MgHf2B6 (space group P6/mmm), in the unit cell of MgNb2B6
functional: r²SCAN
electronic DOS in a window of about ±0.2 eV centered on the Fermi energy: 0.142 states/eV per atom

ScTiIr2 (space group P4/mmm), in the unit cell of ScTiNi2
functional: r²SCAN
electronic DOS in a window of about ±0.2 eV centered on the Fermi energy: 0.726 states/eV per atom
⟨v_F⟩: 3.784 10⁵ m/s